According to LDA, tin-alloyed rutile TiO₂ containing 1 Sn in place of Ti per 16 formula units (fully relaxed) (remark: not checked against measurements) has a reaction energy for formation from 0.937 TiO₂ (rutile) + 0.063 SnO₂ (rutile) of 23.2 meV per formula unit.